| compound | system | method | remark | (+1/0) charge transition level below the CBM [eV] | (0/−1) charge transition level below the CBM [eV] | (+1/0) charge transition level above the VBM [eV] | (0/−1) charge transition level above the VBM [eV] |
|---|---|---|---|---|---|---|---|
| nitrogen incorporated in place of oxygen in an amorphous InGaZnO4 network quenched at 270 kelvin per picosecond | O site, pre-defect nearest-neighbor distances 1.87 Å (Ga), 1.92 Å (Ga), 2.18 Å (In), 2.22 Å (Zn) | HISS | a learned potential made the glass; not checked against measurements, and a related check on crystals missed; a single hole may be bound too weakly; one site in one model; may include the glass's own relaxation | 1.30 | 1.34 | 1.87 | 1.84 |